Computed values

Q: What does r2SCAN+rVV10 give for the reaction Hf(NMe2)4 → C8H23HfN4* + H* (by C-H scission; Hf(NMe2)4 = tetrakis(dimethylamido)hafnium) at a full inhibitor layer of trichloro(propyl)silane (bound by Si(nPr)Cl3 → SiC3H7Cl* + 2 Cl*; 1.3 per nm²) on bare Ru(0001) (1.57 nm² cell)?
A: The partial charge of the reacting Ru atom at the transition state from Bader analysis is 0.10 e, the partial charge of the reacting C atom at the transition state from Bader analysis is 0.20 e and the partial charge of the reacting H atom at the transition state from Bader analysis is -0.04 e.